{"formula": "Si nitride Si-N bond cleavage by OH⁻ (Si(NH₂)₃-NH₂ cluster, aqueous phase)", "case": "2 additional explicit H₂O, etchant at 1 mol L⁻¹, associative reaction path", "xc": "r²SCAN-D4/SMD//B3LYP-D4", "remark": "this method missed its lab check; in ωB97M-V/SMD it lies below a neighboring minimum, so is no barrier from that side", "Gibbs energy of the second transition state relative to the separated reactants (H transfer, 25 °C) [kJ/mol]": 30.2}
{"formula": "MgO", "case": "Rh atom occupying a Mg lattice site (RhMg), total magnetic moment 0 μB for q = +1 and 1 μB for q = 0", "xc": "DFT (r2SCAN)", "mass-weighted displacement ΔQ between the charge states (+1/0) [amu^½ Å]": 1.50, "largest displacement of an atom between the charge states (+1/0) [Å]": 0.21}
{"formula": "reaction of [Ge(OH)₄] with C₄H₆O₅ in water to give [Ge(C₄H₅O₅)(OH)₃] and H₂O", "case": "ligand, in any protonation state: L-malate", "xc": "PBE0-D3(BJ)/SMD//B3LYP-D4 with no outer waters", "remark": "not checked against measurements, and ωB97M-V/SMD's mean absolute error on binding constants is 9.3 log units", "log10 of the equilibrium constant at 25 °C": -3.0}
{"formula": "InGaZnO₄ in the amorphous state", "case": "O atom (bonded to 2 In and 2 Zn; 2.48 Å from the defect) at an O vacancy holding one H (charge -1; as H on metal; the missing O was bonded to 2 In and 1 Zn; nearest metals In at 1.8 Å, In at 1.9 Å, Zn at 2.2 Å, Ga at 2.8 Å and Ga at 3.0 Å)", "xc": "HSE06 on r²SCAN geometries", "remark": "such values missed their lab check; a learned potential made the glass; the structure isn't a minimum in HSE06; it may ionize in a larger cell; metals trap two of the electrons, and in HSE06 such forms are almost never as stable as charge +1", "quadrupole coupling C_Q of ¹⁷O [MHz]": -3.01}